Simulation summary

With PBE, we obtain for Cl6K2WZr in P-3m1 a computed band gap of 0.41 eV. With PBE, we obtain for CaHMgN in I41md (+1.5% biaxial strain parallel to (100)) a computed band gap of 1.57 eV.